Simulation summary

With SevenNet-0 (machine-learned potential), we obtain for Cd1 O3 Pb1 in R-3 (remark: without LO-TO splitting) a maximum zone-center phonon frequency (no LO-TO splitting) of 499 cm⁻¹. With PET-OMAD-S (machine-learned potential), we obtain for ordered In0.75Ga0.25P0.75As0.25 in Pmm2 a formation energy per atom of -0.23 eV atom⁻¹. With HSE12s, we obtain for TaAu in Cmcm a density of electronic states g(E) within roughly 0.2 eV on either side of the Fermi level of 0.605 states/eV per atom, an average electron speed at the Fermi level of 4.895 10⁵ m/s, a Voigt–Reuss–Hill shear modulus of 50.54 GPa, a Young's modulus (Voigt–Reuss–Hill average) of 139.6 GPa, a polycrystalline Poisson's ratio ν (Hill average) of 0.381 and a longitudinal sound velocity vl (polycrystalline) of 3.821 km/s. Calculations on Hf3 Ir6 Li1 Mg2 in Immm with PET-OMat-S (machine-learned potential) yield a Voigt–Reuss–Hill shear modulus of 80.75 GPa, a Young's modulus (Voigt–Reuss–Hill average) of 210.2 GPa, a polycrystalline Poisson's ratio ν (Hill average) of 0.301, a longitudinal sound velocity vl (polycrystalline) of 4.331 km/s, a transverse sound velocity vt of the polycrystalline aggregate of 2.310 km/s and a Debye temperature (elastic) of 305.2 K. Calculations on K2Li2TiSe4 in C222 with HSE06 (remark: doubtful) yield a me* of 1.49 mₑ. With PET-OMat-S (machine-learned potential), we obtain for MgRuIrGe in F-43m a longitudinal sound velocity vl (polycrystalline) of 5.127 km/s, a transverse sound velocity vt of the polycrystalline aggregate of 2.711 km/s and a Debye temperature (elastic) of 372.1 K. With PBEsol, we obtain for Ir1 Nb2 Ru5 in Amm2 a volume per atom of 14.3 Å³ per atom. With PET-OMAD-S (machine-learned potential), we obtain for Cd6 S3 Se1 Te2 in P3m1 (remark: without LO-TO splitting) a maximum zone-center phonon frequency (no LO-TO splitting) of 287 cm⁻¹. Calculations on Ir2PdGa3 in P4/mmm (+1.5% shear strain between [100] and [001]) with v2-sregTM yield a density of electronic states g(E) within roughly 0.2 eV on either side of the Fermi level of 0.237 states/eV per atom. With PBEsol, we obtain for In1 Ir1 Mg1 Zr1 in F-43m (remark: without LO-TO splitting) a maximum zone-center phonon frequency (no LO-TO splitting) of 294 cm⁻¹. With LDA, we obtain for beta-MoGe2 in I4/mmm a minimum optical phonon frequency ω_min at the Γ point (imaginary modes negative) of 195.1 cm⁻¹. With MS2, we obtain for In1 Pt1 Ta1 in F-43m a formation energy per atom of -0.39 eV atom⁻¹. Calculations on Li1 P1 Ru1 Ti1 in F-43m with PBEsol yield a volume per atom of 12.4 Å³ per atom. Calculations on Ir3Zn in Cmmm with HSE12 yield a minimum optical phonon frequency ω_min at the Γ point (imaginary modes negative) of 30.85 cm⁻¹. Calculations on cubic CsYbCl3 (uniaxially strained by +2.4% along [110]) with r2SCANh yield a calculated Eg of 2.22 eV. Calculations on Li2InAsS4 in I-42m with HSE06 yield a calculated smallest valence-to-conduction band gap at the same k-point of 1.723 eV.